## AuNi₂Hf₂ (P4/mbm)
PBEsol+DMFT results
largest local d moment surviving at long times in the paramagnet: 0.036 μ_B
max. instantaneous d moment: 1.029 μ_B
quasiparticle mass enhancement 1/Z: 1.074

## Rh3Zn2 (R-3m)
PBEsol+DMFT results
largest local d moment surviving at long times in the paramagnet: 0.172 μ_B
max. instantaneous d moment: 1.320 μ_B
quasiparticle mass enhancement 1/Z: 1.204

## CrLi₂NaO₄ (I4̄2m), pressure: 7.5 GPa
PBEsol+DMFT results
largest local d moment surviving at long times in the paramagnet: 0.983 μ_B
max. instantaneous d moment: 1.804 μ_B
quasiparticle mass enhancement 1/Z: 2.256

## Ti₂I₃Br₃ (Amm2)
PBEsol+DMFT results
largest local d moment surviving at long times in the paramagnet: 0.640 μ_B
max. instantaneous d moment: 1.514 μ_B
quasiparticle mass enhancement 1/Z: 1.729

## CoFe₃N₄ (P4̄3m), +0.5% equibiaxial strain in (001)
PBEsol+DMFT results
largest local d moment surviving at long times in the paramagnet: 0.282 μ_B
max. instantaneous d moment: 1.843 μ_B
quasiparticle mass enhancement 1/Z: 1.416

## CoFeCrYC (Pmmm), -1.5% equibiaxial strain in (001)
PBEsol+DMFT results
largest local d moment surviving at long times in the paramagnet: 1.462 μ_B
max. instantaneous d moment: 2.346 μ_B

## Co₃B₂ (P4/mbm), pressure: 6 GPa
PBEsol+DMFT results
largest local d moment surviving at long times in the paramagnet: 0.293 μ_B
max. instantaneous d moment: 1.446 μ_B
quasiparticle mass enhancement 1/Z: 1.510

## Nb₄Ta₅ (I4/mmm)
PBEsol+DMFT results
largest local d moment surviving at long times in the paramagnet: 0.104 μ_B
max. instantaneous d moment: 1.734 μ_B
quasiparticle mass enhancement 1/Z: 1.053

## VW₂O₆ (P4₂/mnm)
PBEsol+DMFT results
largest local d moment surviving at long times in the paramagnet: 2.765 μ_B
max. instantaneous d moment: 2.933 μ_B

## Nb₂LiNaS₄ (P3̄m1)
PBEsol+DMFT results
largest local d moment surviving at long times in the paramagnet: 0.000 μ_B
max. instantaneous d moment: 1.654 μ_B

## Ni₇Rh₃ (C2/m), -2% equibiaxial strain in (100)
PBEsol+DMFT results
largest local d moment surviving at long times in the paramagnet: 0.244 μ_B
max. instantaneous d moment: 1.247 μ_B
quasiparticle mass enhancement 1/Z: 1.712

## Fe₂P₂O₇ (C2/m), uniaxially strained by +0.5% along [010]
PBEsol+DMFT results
largest local d moment surviving at long times in the paramagnet: 3.876 μ_B
max. instantaneous d moment: 3.893 μ_B